Simulation summary

amorphous multicomponent oxide with In, Ga and Zn cations in a mole ratio of 1:1:2, Zn atom (bonded to 4 O at 1.96 to 2.08 Å), sample 1, generated by quenching, no defect introduced by HSE06 on r²SCAN geometries (remark: such values missed their lab check; a learned potential made the glass) → QCC C_Q for Zn-67 -14.0 MHz
Mo₃Al (space group Pm-3n, cubic), diffusion of interstitial Cl, Cl₂ pressure of 1 bar, dilute limit assumed, compound phases excluded by r²SCAN+rVV10 + harmonic transition-state theory on rescaled r²SCAN geometries and vibrations (remark: not checked against measurements) → log10 permeability in atoms/(m·s) at 100 °C -72.2, log10 permeability in atoms/(m·s) at 400 °C -32.2, log10 permeability in atoms/(m·s) at 800 °C -13.6
aqueous-phase Si–N bond scission by HF + H₃O⁺ in the SiCN model cluster Si(CH₃)(NH₂)₂-NHSiH₃, extra explicit H2O: 3, etchant: 1 mol/L, preassociated, mechanism: associative by B3LYP-D4/C-PCM (remark: this method missed its lab check; probably overstates the barrier, as another protonated group would leave first; another path, with a much lower barrier, may be taken instead; ωB97M-V's Si-N barriers are far below those from measured etch rates) → rise in G at 25 °C evaluated between the same two points as the ωB97M-V barrier 45.3 kJ/mol
α-cristobalite SiO2(101) with 4.9 F per nm², reaction Si* + F* + Hdmae(g) → Si(dmae)* + HF(g) (dmae = 2-dimethylaminoethoxide) at a top Si atom (originally bonded to 3 O and 1 F), 1.63 nm² cell by rev-vdW-DF2//r²SCAN+rVV10 (remark: not checked against measurements) → reaction energy of ligand uptake -0.03 eV
hydroxylated monoclinic ZrO2(-111), with 4.5 bridging OH per nm², reaction O-H* + Ru(tmm)(CO)3 → O-Ru(CO)3(tmm·H)* (Ru(tmm)(CO)3 = tricarbonyl(trimethylenemethane)ruthenium) at a full inhibitor layer of (dimethylamino)trimethylsilane (bound by SiMe3(NMe2) + H* → SiC3H9* + C2H7N; 3.0 per nm²), less one molecule per cell,, 1.33 nm² cell, gas at 10 Pa by transition-state theory on rev-vdW-DF2//r²SCAN+rVV10 (remark: not checked against measurements; with estimated vibrations) → Ea(from adsorbed state, 250 °C) in the Arrhenius rate law 1.42 eV, log10(k/s⁻¹) from the adsorbed state at 250 °C -0.6, lg(k_rev/s⁻¹), T = 250 °C 8.5, log₁₀ of the forward reaction rate per surface site (s⁻¹) at 250 °C, back reaction ignored -7.6
amorphous multicomponent oxide with In, Ga and Zn cations in a mole ratio of 4:1:1, O atom (bonded to 2 In, 1 Ga and 1 Zn; 2.79 Å from the defect) at an O vacancy holding one H (charge -1; as H on metal; the missing O was bonded to 4 In; nearest metals Ga at 1.7 Å, In at 1.7 Å, In at 1.8 Å, In at 3.2 Å and Zn at 3.6 Å) by r2SCAN (remark: not checked against measurements; a learned potential made the glass; it may ionize in a larger cell; metals trap two of the electrons, and in HSE06 such forms are almost never as stable as charge +1; without the cell's charged background, about 0.2 eV higher per unit of positive charge; with the core hole its sign may differ) → initial-state O 1s binding energy relative to the average for oxygen in the defect-free film 0.05 eV, initial-state contribution to the O 1s binding energy shift, referenced to the same atom with no defect present -0.08 eV
thermal Ir ALD on Ir(211) with CpIr(C2H4)2 as the precursor and N₂H₄ as the co-reactant, doses: 10 Pa for 2 s then 100 Pa for 10 s, with 5 s purges by a mean-field microkinetic model on optB88-vdW//rev-vdW-DF2 (worse than guessing on published processes) (remark: this model missed its lab check; every site acts as a step edge in the model; the precursor already loosens a ligand as it lands; the model has no sink for the precursor's carbon, so any that stays limits growth) → T_low of the atomic layer deposition window, scanned from 50 to 400 °C 325 °C
uncovered (111) face of CoSi₂ with a terminal silicon–cobalt–silicon trilayer, surface Co atom (bonded to 7 Si, and to Si of the adsorbate; 0.5 Å below the adsorbate-free surface's top heavy atom; one of 2 alike) beside reacted trisilylamine (split into H7NSi3 (on Co and Si), H (on Co) and H (on Co and Si)), at a coverage of 0.91/nm² by r²SCAN ΔSCF on r²SCAN+rVV10 geometries (remark: its lab check passed, but had no case like this; other products may be lower) → ΔBE(Co 2p3/2) vs. the substrate peak 0.33 eV, initial-state term of ΔEB(Co 2p3/2) relative to the substrate line 0.35 eV, relaxation contribution to the Co 2p3/2 chemical shift with respect to the substrate peak -0.02 eV
amorphous multicomponent oxide with In, Ga and Zn cations in a mole ratio of 3:1:2, In atom (with a share of the trapped electrons; neighbours O at 2.15, 2.22 and 2.49 Å; nearest metal Zn at 2.96 Å; 3.93 Å from the defect) at interstitial H (charge -1; as a hydroxyl; nearest metals Zn at 2.4 Å, Zn at 2.4 Å, Zn at 2.6 Å, In at 2.6 Å and In at 2.7 Å) by LAK ΔSCF on r²SCAN geometries (remark: not checked against measurements; a learned potential made the glass; it may ionize in a larger cell; metals trap two of the electrons, and in HSE06 such forms are almost never as stable as charge +1; without the cell's charged background, about 0.2 eV higher per unit of positive charge) → In 3d core-level shift (CLS) from the mean In binding energy in the pristine film -0.82 eV
Si, substitutional Gd impurity by r2SCAN → number of unpaired non-4f electrons (q = +1) 0.0, number of unpaired non-4f electrons (q = 0) 1, number of unpaired non-4f electrons (q = -1) 0.0
LiCa₂Si₃ (space group Pnnm, orthorhombic), r²SCAN geometry, c < a < b setting by PBEsol → a-axis ρ₀λ figure of merit in the constant-mean-free-path approximation 67.6 ×10⁻¹⁶ Ω m², ρ₀λ product along b (constant mean free path approximation) 562 ×10⁻¹⁶ Ω m², ρ₀λ product along c (constant mean free path approximation) 18.2 ×10⁻¹⁶ Ω m², resistivity times electron mean free path (same λ for all states, from the directional mean of the conductivity) 42.0 ×10⁻¹⁶ Ω m²
amorphous In-Ga-Zn oxide (In:Ga:Zn = 3:1:1), In atom (neighbours O at 2.07, 2.11, 2.13, 2.16 and 2.22 Å; nearest metal In at 3.25 Å; 3.79 Å from the defect) at an O vacancy (charge +1; the missing O was bonded to 1 In and 3 Zn; nearest metals In at 2.1 Å, Zn at 2.2 Å, Zn at 2.5 Å, Zn at 2.7 Å and Zn at 3.3 Å) by r2SCAN (remark: a learned potential made the glass; it may ionize in a larger cell; this form is never the stable one in HSE06) → integrated s spin density within the atom's PAW sphere 0.006 electrons, p-projected spin density integrated over the atomic PAW sphere 0.001 electrons, d component of the site-projected spin magnetisation (PAW sphere) 0.000 electrons
thermal ALD of RuAl on Al-terminated RuAl(100) from Ru(dmbd)(CO)3, then AlH3(N(CH3)3), doses: 10 Pa for 2 s then 100 Pa for 10 s, with 5 s purges, dmbd: 2,3-dimethylbutadiene by a mean-field microkinetic model on rev-vdW-DF2 (worse than guessing on published processes) (remark: this model missed its lab check; growth from the precursor alone may be false; the model has no sink for the precursor's carbon, so any that stays limits growth; some by-products' volatility is assumed; the cycles deposit an excess of the co-reactant's metal, with solid Al2O3 favoured; the co-reactant alone keeps depositing its own metal) → net Al gain per ALD cycle at a substrate temperature of 200 °C 14 atoms/nm², net Ru gain per ALD cycle at a substrate temperature of 200 °C 0.00 atoms/nm², net Al gain per ALD cycle at a substrate temperature of 300 °C 2600 atoms/nm², net Ru gain per ALD cycle at a substrate temperature of 300 °C 0.00 atoms/nm²
SiC (space group P6₃mc, hexagonal), B on C's site at the Si core of the Frank partial of vacancy type, 4H polytype, b = 1/4[0001], ξ along ⟨11-20⟩, faulted (0001) plane, lowest-energy core among those searched, 12.3 Å line length per defect by r2SCAN → B nearest-neighbour distance at the dislocation core (q = -1) 1.96 Å, net atomic charge of B at the dislocation core from Löwdin population analysis, charge state -1 -1.01 e, distance from the dislocation core center to the most stable site, q = -1 2.8 Å, excess Voronoi volume, in the undecorated dislocation core, of the lowest-energy site for defect charge -1 19.3 %
perovskite SrTiO₃:Y,Al (3 Y_Sr + 3 Al_Ti per 8 f.u.), single stress-free SQS cell, P1 by r²SCAN+rVV10 (remark: not checked against measurements) → effective coordination number of Y 8.3, max. Y displacement from ideal site 0.29 Å, ⟨Ti–X⟩ bond length 1.947 Å, length of the shortest bond to any titanium atom 1.874 Å, effective coordination number of Ti 5.9, max. Ti displacement from ideal site 0.06 Å
Ge–Si bond-breaking reaction of water with GeH₂(SiH₃)-SiH₃ (a cluster mimicking SiGe) promoted by aqueous ethane-1,2-diamine, 3 additional explicit water molecules, 1 M etchant, direct pathway without adduct formation by r²SCAN-D4/SMD//B3LYP-D4 (remark: this method missed its lab check; the change with temperature is unreliable; rough, as its top isn't a saddle; ωB97M-V's barriers for Ge and SiGe are far above those from measured etch rates) → decadic logarithm of the Eyring–Polanyi rate per bond in s⁻¹ at 80 °C with etchant at 1 mol dm⁻³ -9.8
gaseous Zr(NCO)(OMe)3 by PBE0-D3(BJ) → Zr-N internuclear separation (center-ligand) 2.078 Å, Zr-O internuclear separation (center-ligand) 1.910 Å, IAO atomic charge at the Zr centre 1.61 e, net Bader charge on the Zr center 2.64 e
a-Al₂O₃ slab with 7.2 surface OH per nm², reaction O-H* + Mo(MeCp)(CO)2(NO) → O-Mo(CO)2(NO)* + MeCpH (Mo(MeCp)(CO)2(NO) = dicarbonyl(methylcyclopentadienyl)(nitrosyl)molybdenum), supercell area of 1.11 nm² by r²SCAN+rVV10 (remark: one patch of a glass that a learned potential made; the slab has a lower form) → length of the new Mo-O bond in the product 1.87 Å
Ca3Ag8 (space group Im-3m), r2SCAN structure by HSE06 + Boltzmann transport with a constant relaxation time (remark: the same calculation in r2SCAN missed its lab check on Hall coefficients for a constant mean free path) → ordinary RH at 295 K (low-field limit, negative if electron-like) -4.49 ×10⁻¹⁰ m³/C
reaction Rh(CH2CHCH2)3* + O* → Rh(CH2CHCH2)2* + CH2CHCH2O* on Rh(111) precovered with 5.7 CO per nm², A = 1.57 nm² by rev-vdW-DF2 (remark: the barrier may be too low, as DFT didn't follow the whole path; DFT didn't follow the whole path) → dTS(Rh-C), breaking bond 2.94 Å, transition-state C–O distance for the bond being formed 1.95 Å, ν‡ (magnitude of the imaginary frequency, fixed slab) 480 1/cm, total net Bader charge of the adsorbed species in the TS geometry 0.07 e, zero-point vibrational energy correction to the forward reaction barrier -0.06 eV
H adsorbed on clean Al(111), coverage 21.8 nm⁻², cell area 0.83 nm² by r²SCAN+rVV10 (remark: a rebuilt layer, which a real surface needn't reach; from a provisional projection) → mean ICOHP before the modification step for the back bonds to aluminum that remain intact, at a lifted surface aluminum atom bonded to 6 of the added hydrogen atoms -2.21 eV, average ICOHP of the intact back bonds to Al after modification, for a lifted surface Al atom bonded to 6 added H -0.61 eV
[Fe(CN)₂(H₂O)₄] in water, octahedral, quintet, ligand bound by 2 C; ligand, in any protonation state: cyanide by ωB97M-V/SMD//B3LYP-D4 with no outer waters → IAO-derived charge on the iron atom 1.35 e, mean IAO group charge of a coordinated CN unit -0.83 e, average intrinsic atomic orbital (IAO) charge per coordinated water molecule 0.08 e, highest IAO charge on any H atom 0.429 e, spin density condensed to the iron atom 3.79
Mg-Ta co-doped wurtzite AlN with 25% Mg and 12.5% Ta on the cation sites, (0001) film, biaxial strain ε = -2%, one quasi-random cation arrangement in an Al₃₀Mg₁₂Ta₆N₄₈ cell by r²SCAN+rVV10 (remark: not checked against measurements) → piezoelectrically stiffened longitudinal sound velocity along the c axis 8.34 km s⁻¹
gas-phase formation of Ir(SiH₃)(CO)₃ and CH₃CHCH₂ from Ir(CH₂CHCH₂)(CO)₃ and SiH₄ by silylation by PW6B95-D3(BJ) on a saddle from the learned potential OrbMol-v2 (remark: not checked against measurements; DFT didn't confirm this saddle) → zero-point-exclusive TS energy relative to the reactants at infinite separation (S = 0 path, elementary step 1 of 2) 40.4 kJ/mol